Calculated properties

Co₈Nb₂MoTi [P3m1, #156] / PBEsol / formation enthalpy: -0.2 eV atom⁻¹
Be3MgS2Te2 [R3m] / PBE / bulk elastic modulus: 61 GPa
FeCoB [Ima2], -2% biaxial strain in the (001) plane / PBE / a-axis lattice constant: 4.128 Å / b: 4.950 Å / lattice parameter c: 5.127 Å / mass density: 7.963 g/cm³ / nearest-neighbor distance averaged over all atoms: 2.117 Å / minimum first-shell coordination distance d_min of Fe: 2.142 Å
GaAlO3 [Pm-3m] / LAK / atomic volume: 10 A^3/atom
ZnO [P42/mnm], +3% biaxial strain in the (001) plane / PBEsol / directionally averaged hole effective mass (harmonic mean): 0.333 m₀ / energy relative to the unstrained structure: 9.295 meV per atom / average in-plane stress (tensile positive): 4.311 GPa; vs experiment: unstrained ZnO (wurtzite, P63mc): hole mass = 0.59 m_e
V3Sb2Se3 [P-62m] / SevenNet-0 (machine-learned potential) / minimum optical phonon frequency ω_min at the Γ point (imaginary modes negative): -35.33 cm^-1
hexagonal perovskite rubidium nickel trichloride / PBE / largest atomic spin magnetic moment: 1.481 μ_B; vs experiment: ordered moment = 1.5 μB (hexagonal, for Ni, 4.2 K)
Na₂H₃CO₄F [P2₁/m, #11], -2% (010) biaxial strain / PBEsol / calculated minimum direct energy gap: 5.198 eV
SnW₃S₅Se₃ [P3m1, #156], [112̄0] axis strained uniaxially by -1.5% / PBE+D3(BJ) / average transverse strain: 0.342 %
Pt₂SSe₃ [P2/m, #10] / r²SCAN+rVV10 (remark: doubtful: it includes the strain energy of another functional's geometry) / formation enthalpy: -0.4 eV atom⁻¹
Sb2RuFeO6 [R3] / vdW-DF-C09 / magnetic moment per atom: 0.4 Bohr magnetons per atom
Al₅ScN₆ [R3, #146], +3% (112̄0) biaxial strain / LDA / atomic volume: 11 A^3/atom
CuAu-ordered Ga₂AsP, -1.5% (001) biaxial strain / PBE+D3(BJ) / directionally averaged hole effective mass (harmonic mean): 0.141 m₀ / energy relative to the unstrained structure: 4.734 meV per atom / average in-plane stress (tensile positive): -2.014 GPa
AgNaClBr [R3m, #160], (0001) plane strained biaxially by +1.5%, remaining dimensions unchanged / HSE06@PBE / calculated band gap: 3.6 eV
Fe₄TaCa [F4̄3m, #216] / r²SCAN (remark: doubtful: it includes the strain energy of another functional's geometry) / formation enthalpy: 0.3 eV atom⁻¹
InPd₄Ge [P6̄m2, #187] / PET-MAD-S 1.6 (machine-learned potential) / formation enthalpy: -0.4 eV atom⁻¹